## HfCu2Si2 (I4/mmm, tetragonal), (100) face, 3.7 Å film
r2SCAN results
average nearest-neighbour interatomic distance: 2.395 angstrom
extent of the slab's atomic coordinates along the surface normal: 2.071 angstrom
minimum nearest-neighbour distance: 2.323 angstrom

## Sr3Ag2Ga7 (C2/m), neutral Sr vacancy (20-fold site), 36-atom cell, from the pure elements
PBEsol results
energy of formation: 2.4 eV

## δ′-dititanium nitride, Na-on-Ti substitution, 1 in 20
r2SCAN results
average DOS within approximately ±0.4 eV of the Fermi level: 0.507 states/eV per atom

## BaCrO4 (Pnma), V substituting for Cr, 1 in 8
r2SCAN+rVV10 results
remark: doubtful: it includes the strain energy of another functional's geometry
substitution energy E_sub: 0.2 eV

## InGa4AsSb4 (Imm2, orthorhombic), (100) face, 4.3 Å film
HSE06 results
calculated bandgap energy: 1.7 eV

## Sr3Ni4Sb4 (I-42m, tetragonal), neutral Ni vacancy, 33-atom cell
HISS results
average DOS within approximately ±0.4 eV of the Fermi level: 0.347 states/eV per atom

## Y2Ge3 (Immm), neutral Y vacancy, 25-atom cell, Y-rich
PBEsol results
energy of formation: 4.1 eV

## TiNiAg (I4mm, tetragonal), Zn-on-Ni substitution, 1 in 9
r2SCAN+rVV10 results
average DOS within approximately ±0.4 eV of the Fermi level: 0.483 states/eV per atom

## ordered Rb0.5K0.5N3 (I422, tetragonal)
r2SCAN results
bulk elastic modulus: 23 GPa

## PtSnV2Se8 (C2/m)
HSE06+D3(BJ) results
calculated bandgap energy: 0.0 eV

## TeO3 (R-3c), Ti substituting for Te, 1 in 8
HSE06 results
remark: doubtful: it includes the strain energy of another functional's geometry
substitution energy E_sub: -2.1 eV

## BaPd4B (Pnma, orthorhombic)
HSE06 results
calculated bandgap energy: 0.0 eV